the Zr₃W₃Sb₄Te₁₀ (112̄0) surface in R3m, rhombohedral was studied in r2SCAN+rVV10, where its ionization potential equals 4.61 eV.
Within DFT-r2SCAN, Y₄InN₃ in P6₃/mmc, hexagonal is found to have a density of 5.95 g/cm³, an energy above competing phases of 31 meV/atom, a cohesive energy of 5.75 eV/atom and a states at Fermi level of 0.23 per eV per atom.
GaAsSe in P3̄m1, trigonal was studied in r2SCAN+rVV10, where its density equals 5.12 g/cm³, its energy above competing phases equals 43 meV/atom, its cohesive energy equals 3.37 eV/atom and its states at Fermi level equals 0.06 per eV per atom.
KBa₂CrNbReO₉ in P3m1, trigonal (double counting: following, bands: r2scan, kelvin: 600) was studied in r2SCAN+DMFT at 600 K, paramagnetic, with an assumed rate for phonons (remark: sensitive to the assumed scattering), where its Seebeck coefficient at 600 K by DMFT equals -30 μV/K.